1. AlN (space group P6_3mc), ordered alloy with Cd substituting for 1 of 8 Al atoms, wurtzite structure, neutral Al7CdN8 cell of symmetry P3m1, in shear on (10-10) along [-12-10], other stresses relaxed: GGA-PBEsol (remark: the magnetic moment jumps along the path) true shear stress τ at γ = 1.4% 1.13 GPa, true shear stress τ at γ = 3.5% 2.83 GPa, true shear stress τ at γ = 7% 5.54 GPa, true shear stress τ at γ = 10.5% 7.98 GPa, true shear stress τ at γ = 14% 10.4 GPa, true shear stress τ at γ = 17.5% 12.3 GPa
2. Si (space group Fd-3m), ordered alloy with Ge substituting for 1 of 8 Si atoms, neutral Si7Ge cell of symmetry P-43m, in shear on (111) along [11-2], other stresses relaxed: RPBE true shear stress τ at γ = 21% 6.98 GPa, true shear stress τ at γ = 24.5% 7.24 GPa, true shear stress τ at γ = 28% 7.33 GPa, true shear stress τ at γ = 31.5% 7.44 GPa, true shear stress τ at γ = 35% 7.22 GPa